First-principles data

r²SCAN predicts that boron in platinum at 800 K has a segregation energy at the deepest site of -1.16 eV and a volume added per dissolved atom of 9.26 Å³.

r²SCAN gives ZrFe6Ge4 [R-3m] an energy of formation of -0.2 eV per atom.